Formula; Symmetry; Theory; Remark; Result
orthorhombic CaLaFeO4; C222_1, #20; r²SCAN+U shifted to the HSE06 gap; -; "refractive index n (λ → ∞) 2.10; optical dielectric constant 4.40; index of refraction at 589 nm 2.16; Δn (long-wavelength limit) 0.010; birefringence at 589 nm 0.006; Abbe coefficient 23"
monoclinic Re2OF8; C2/m, #12; r²SCAN+rVV10 shifted to the HSE06 gap; -; "refractive index n (λ → ∞) 2.89; optical dielectric constant 8.33; Δn (long-wavelength limit) 2.358; birefringence at 589 nm 0.553; direct absorption onset at α = 1 μm⁻¹ 1.02 eV; calculated offset of the absorption onset above the band gap 0.00 eV"
CaMgAuAl; Amm2; r2SCAN meta-GGA; -; "λ at the reflectance dip 690 nm; reflectance at the dip 53 %"
tetragonal La2PdGa10; I4/mmm, #139; r2SCAN meta-GGA; -; "average La Bader charge 1.47 e; average Pd Bader charge -0.93 e; average Ga Bader charge -0.20 e"
orthorhombic V6RuIr5; Cmmm, #65; r2SCAN meta-GGA; metallic, and in good metals electrons carry most of the heat; "B/G ratio 2.35; longitudinal sound velocity 5.53 km/s; shear wave velocity 2.88 km/s; average acoustic velocity 3.23 km/s; Debye temperature (Θ_D) 401 K; minimum lattice thermal conductivity 1.1 W m-1 K-1"
tetragonal Rh3Ir; P4/mmm, #123; r2SCAN meta-GGA; -; "Rh 4d PDOS at E_F (states/eV/Rh atom) 1.16; Ir 5d PDOS at E_F (states/eV/Ir atom) 0.87"
rhombohedral Sc3Fe7B2; R-3m, #166; r2SCAN meta-GGA; -; "ε_2^inter(3 eV) 14; ε_2^inter(5 eV) 8.6"
cubic ScHfNiIr; F-43m, #216; r2SCAN meta-GGA; -; "G 52.8 GPa; Young's modulus (Y) 143 GPa; Poisson ratio 0.35; ρ_calc 12 g cm⁻³; inverse volume compressibility 164 GPa; universal anisotropy index (5G_V/G_R + K_V/K_R − 6) 0.66"
orthorhombic Ta5NbRu6; Immm, #71; r2SCAN meta-GGA; -; bulk modulus B 265 GPa
orthorhombic NH4CoPO4·H2O; Pmn2_1, #31; r²SCAN+U+rVV10; -; m_e* along a 11 mₑ
Y2NiIr; P21/m; r2SCAN meta-GGA; -; "elastic constant C44 43.8 GPa; elastic constant C55 35.9 GPa; elastic constant C66 46.2 GPa; elastic constant C15 -4.0 GPa; elastic constant C25 4.6 GPa; elastic constant C35 12.0 GPa"
tetragonal Ba4TiSb4; P4_2/nmc, #137; r²SCAN+rVV10; -; E_f -1.15 eV/atom